Simulation summary

clean Si(100)-p(2×2) with buckled dimers, C atom (bonded to O and W, and to Si of the surface) of intact adsorbed W(CO)6, coverage 0.85 per nm²
functional: r2SCAN on r2SCAN+rVV10 geometries
remark: at best metastable, as a reacted form is lower
ground-state partial charge on C from Bader analysis: -0.13 e

OH-terminated amorphous Al2O3 (7.2 OH nm⁻²), C atom (bonded to 2 O and C) of intact adsorbed tBuCOOH, coverage 0.90 per nm²
functional: r2SCAN on r2SCAN+rVV10 geometries
remark: one small patch, and a learned potential made the glass; the surface is metastable, as it has a lower form
ground-state partial charge on C from Bader analysis: 1.57 e

clean (010)-oriented NiSi surface (Pnma convention, b shorter than a and c), C atom (bonded to 3 H and N; one of 2 alike) of intact adsorbed SiMe3(NMe2), coverage 0.89 per nm²
functional: r2SCAN on r2SCAN+rVV10 geometries
remark: the thin slab distorts; the surface is metastable, as it has a lower form
ground-state partial charge on C from Bader analysis: 0.25 e
q_Bader(C) with the core hole (hole charge included): -0.83 e
Bader electrons gained by the adsorbate upon core-hole creation (overestimates the charge transfer): 0.39
spread of initial-state C 1s binding-energy shifts over like sites (maximum minus minimum): 0.10 eV

bare Ru(0001) surface, C atom (in C14H16Ru; bonded to 2 C and Ru, and to Ru of the surface) of reacted Ru(EtCp)2 (split into C14H16Ru (on Ru) and 2 × H (on Ru)), coverage 0.99 per nm²
functional: r2SCAN on r2SCAN+rVV10 geometries
remark: other products may be lower
ground-state partial charge on C from Bader analysis: -0.19 e
q_Bader(C) with the core hole (hole charge included): -1.07 e
Bader electrons gained by the adsorbate upon core-hole creation (overestimates the charge transfer): 0.81

4H-SiC in P63mc, Zr on Si's site, 4H polytype, charge 0, on the Si site with 4 C at 1.88 to 1.89 Å, atom: C with 3 Si at 1.84 to 1.85 Å and 1 Zr at 2.11 Å, 2.1 Å from the defect
functional: r²SCAN
ground-state q_Bader(C): -2.57 e
change in C Bader charge relative to the perfect crystal: 0.16 e

SiO2(101) (α-cristobalite, single SiOH: 4.9 nm⁻²), C atom (in C9H22N3, which has no bond to the surface; bonded to H, N and 2 C; one of 2 alike) of reacted N,N'-diisopropyl-N'',N''-dimethylguanidine (turned into C9H22N3 (with H from the slab, with no bond to the surface)), coverage 0.61 per nm²
functional: r2SCAN on r2SCAN+rVV10 geometries
remark: other products may be lower
ground-state partial charge on C from Bader analysis: 0.40 e
q_Bader(C) with the core hole (hole charge included): -0.72 e
Bader electrons gained by the adsorbate upon core-hole creation (overestimates the charge transfer): 0.07
spread of initial-state C 1s binding-energy shifts over like sites (maximum minus minimum): 0.24 eV

bare Rh(111) surface, C atom (in C2H6In; bonded to 3 H and In; one of 2 alike) of the adsorbed product of the step InMe3 → InMe2* + Me*, coverage 1.01 per nm²
functional: r2SCAN on r2SCAN+rVV10 geometries
remark: the product may have lower forms
ground-state partial charge on C from Bader analysis: -0.41 e
q_Bader(C) with the core hole (hole charge included): -1.21 e
Bader electrons gained by the adsorbate upon core-hole creation (overestimates the charge transfer): 0.59
spread of initial-state C 1s binding-energy shifts over like sites (maximum minus minimum): 0.13 eV

clean Ge(100)-p(2×2) with buckled dimers, C atom (bonded to 2 C and N) of intact adsorbed aniline, coverage 0.78 per nm²
functional: r2SCAN on r2SCAN+rVV10 geometries
ground-state partial charge on C from Bader analysis: 0.14 e

0.5 ML O(3-fold hollow)/Mo(110)-(2×1), C atom (in C2H6N; bonded to 3 H and N; one of 2 alike) of reacted ZrCp(NMe2)3 (split into C9H17N2Zr (on Mo and O) and C2H6N (on Mo)), coverage 0.89 per nm²
functional: r2SCAN on r2SCAN+rVV10 geometries
remark: other products may be lower
ground-state partial charge on C from Bader analysis: 0.37 e
q_Bader(C) with the core hole (hole charge included): -0.75 e
Bader electrons gained by the adsorbate upon core-hole creation (overestimates the charge transfer): 0.51
spread of initial-state C 1s binding-energy shifts over like sites (maximum minus minimum): 0.14 eV

bare monoclinic HfO2(-111), C atom (in C4F5; bonded to 2 C and F) of reacted hexafluorobutadiene (split into C4F5 (on Hf and O) and F (on Hf)), coverage 0.76 per nm²
functional: r2SCAN on r2SCAN+rVV10 geometries
remark: other products may be lower; less sure, as electrons probably drifted into a level that the hole pulls down
q_Bader(C) with the core hole (hole charge included): -0.51 e
Bader electrons gained by the adsorbate upon core-hole creation (overestimates the charge transfer): 0.20

gaseous pentamethylcyclopentadiene (C5Me5H), C atom (bonded to 3 C; C-C 1.35 to 1.49 Å; one of 2 alike), isolated molecule
functional: r2SCAN on r2SCAN+rVV10 geometries
ground-state partial charge on C from Bader analysis: -0.08 e
q_Bader(C) with the core hole (hole charge included): -1.21 e

gallium antimonide (GaSb) in F-43m, #216, C substituting for Sb at the (111) coherent twin boundary, a rotation twin, charge -1
functional: r²SCAN
Bader charge of C at the site nearest the fault plane: -1.38 e
nearest-neighbour distance of C at the site closest to the fault plane: 2.07 angstrom
carbon Bader net charge away from the fault (bulk-like site): -1.38 e
shortest interatomic distance to C at a site far from the fault: 2.071 angstrom

β-Si3N4(0001) with 6.0 NH2 and 6.0 NH per nm², C atom (in C5MoO5; bonded to O and Mo; C-O 1.15 Å, C-Mo 2.04 Å; one of 4 alike) of the adsorbed product of the step Mo(CO)6 → Mo(CO)5* + CO, coverage 0.67 per nm²
functional: r2SCAN on r2SCAN+rVV10 geometries
remark: the product may have lower forms
ground-state partial charge on C from Bader analysis: 0.85 e
q_Bader(C) with the core hole (hole charge included): 0.30 e
Bader electrons gained by the adsorbate upon core-hole creation (overestimates the charge transfer): 0.13
spread of initial-state C 1s binding-energy shifts over like sites (maximum minus minimum): 0.14 eV

OH-terminated amorphous InGaZnO4 (6.9 OH nm⁻²), C atom (bonded to 3 H and C) of intact adsorbed EtOH, coverage 0.86 per nm²
functional: r2SCAN on r2SCAN+rVV10 geometries
remark: one small patch, and a learned potential made the glass; the surface is metastable, as it has a lower form
ground-state partial charge on C from Bader analysis: 0.01 e
q_Bader(C) with the core hole (hole charge included): -1.11 e
Bader electrons gained by the adsorbate upon core-hole creation (overestimates the charge transfer): 0.11

OH-terminated m-ZrO2(-111) (4.5 bridging OH nm⁻²), C atom (in C6H13S; bonded to 2 H and 2 C; one of 4 alike) of reacted HexSH (split into C6H13S (on Zr) and H (on O)), coverage 0.75 per nm²
functional: r2SCAN on r2SCAN+rVV10 geometries
remark: other products may be lower
ground-state partial charge on C from Bader analysis: 0.08 e
q_Bader(C) with the core hole (hole charge included): -1.05 e
Bader electrons gained by the adsorbate upon core-hole creation (overestimates the charge transfer): 0.15
spread of initial-state C 1s binding-energy shifts over like sites (maximum minus minimum): 0.23 eV

bare, unpassivated (110) RuAl, C atom (bonded to H and 2 C; one of 2 alike) of intact adsorbed Pt(MeCp)Me3, coverage 1.00 per nm²
functional: r2SCAN on r2SCAN+rVV10 geometries
remark: partly dissociated, with a bond stretched by over 18%; at best metastable, as a reacted form is lower
ground-state partial charge on C from Bader analysis: -0.06 e
q_Bader(C) with the core hole (hole charge included): -1.25 e
Bader electrons gained by the adsorbate upon core-hole creation (overestimates the charge transfer): 0.78
spread of initial-state C 1s binding-energy shifts over like sites (maximum minus minimum): 0.13 eV

TiN(111) with a complete O monolayer at the would-be N positions and 1/3 ML of H bound to O, C atom (in C2H8N, which has no bond to the surface; bonded to 3 H and N; one of 2 alike) of reacted HNMe2 (turned into C2H8N (with H from the slab, with no bond to the surface)), coverage 1.08 per nm²
functional: r2SCAN on r2SCAN+rVV10 geometries
remark: an idealized termination; other products may be lower
ground-state partial charge on C from Bader analysis: 0.34 e

H:Si0.5Ge0.5(100)-(2×1) with both atoms of every dimer singly H-terminated, C atom (in C5H13AlO; bonded to H, O and 2 C) of reacted AlMe2(OiPr) (inserted into a surface Ge-Si bond), coverage 0.82 per nm²
functional: r2SCAN on r2SCAN+rVV10 geometries
remark: one random arrangement of the alloy; other products may be lower; less sure, as electrons probably drifted into a level that the hole pulls down
q_Bader(C) with the core hole (hole charge included): -0.63 e
Bader electrons gained by the adsorbate upon core-hole creation (overestimates the charge transfer): 0.22

bare Ir(111) surface, C atom (in C3H9AlN; bonded to 3 H and N; one of 3 alike) of reacted AlH3(NMe3) (split into C3H9AlN (on Ir) and 3 × H (on Ir)), coverage 0.98 per nm²
functional: r2SCAN on r2SCAN+rVV10 geometries
remark: other products may be lower
ground-state partial charge on C from Bader analysis: 0.27 e

distorted form of the adsorbate-free c-TaN(100) surface, C atom (bonded to 3 H and C; one of 2 alike) of intact adsorbed iPrOH, coverage 0.65 per nm²
functional: r2SCAN on r2SCAN+rVV10 geometries
remark: the thin slab distorts; the surface is metastable, as it has a lower form; the hole is probably overscreened in this small cell
q_Bader(C) with the core hole (hole charge included): -1.14 e
Bader electrons gained by the adsorbate upon core-hole creation (overestimates the charge transfer): 0.46

bare Cu(111) surface, C atom (bonded to 3 H and Al, and to Cu of the surface) of intact adsorbed AlMe3, coverage 1.14 per nm²
functional: r2SCAN on r2SCAN+rVV10 geometries
ground-state partial charge on C from Bader analysis: -0.65 e
q_Bader(C) with the core hole (hole charge included): -1.32 e
Bader electrons gained by the adsorbate upon core-hole creation (overestimates the charge transfer): 0.56

pristine anatase TiO2(101), C atom (in C5HF6O2; bonded to 3 F and C; one of 2 alike) of reacted hexafluoroacetylacetone (enol) (split into C5HF6O2 (on Ti) and H (on O)), coverage 0.86 per nm²
functional: r2SCAN on r2SCAN+rVV10 geometries
remark: other products may be lower
ground-state partial charge on C from Bader analysis: 1.88 e
q_Bader(C) with the core hole (hole charge included): 0.93 e
Bader electrons gained by the adsorbate upon core-hole creation (overestimates the charge transfer): 0.13

bare Al(111), C atom (in C2H6N; bonded to 3 H and N; one of 2 alike) of the adsorbed product of the step Hf(NMe2)4 → Hf(NMe2)3* + NMe2*, coverage 0.91 per nm²
functional: r2SCAN on r2SCAN+rVV10 geometries
remark: the product may have lower forms
ground-state partial charge on C from Bader analysis: 0.39 e
q_Bader(C) with the core hole (hole charge included): -0.74 e
Bader electrons gained by the adsorbate upon core-hole creation (overestimates the charge transfer): 0.49

bare Co(0001) surface, C atom (in C2H5S; bonded to 3 H and C) of reacted EtSH (split into C2H5S (on Co) and H (on Co)), coverage 1.19 per nm²
functional: r2SCAN on r2SCAN+rVV10 geometries
remark: other products may be lower; the hole is probably overscreened in this small cell
q_Bader(C) with the core hole (hole charge included): -1.12 e
Bader electrons gained by the adsorbate upon core-hole creation (overestimates the charge transfer): 0.48

additional C atom in a-Ta4N5, in one cell, at the most stable site, with nearby atoms Ta 2.08, Ta 2.13, Ta 2.13, Ta 2.19, Ta 2.32 Å away
functional: r²SCAN
remark: a learned potential made the glass
q_Bader(C): -1.81 e
approximate partial volume of C: 0.4 Å^3
largest displacement magnitude among host atoms (on Ta): 1.10 angstrom

bare, unpassivated (10-10) AlN, C atom (in C2H6N; bonded to 3 H and N; C-N 1.44 Å) of the adsorbed product of the step Hf(NMe2)4 → Hf(NMe2)3* + NMe2*, coverage 1.08 per nm²
functional: r2SCAN on r2SCAN+rVV10 geometries
remark: the product may have lower forms
ground-state partial charge on C from Bader analysis: 0.37 e
q_Bader(C) with the core hole (hole charge included): -0.76 e
Bader electrons gained by the adsorbate upon core-hole creation (overestimates the charge transfer): 0.16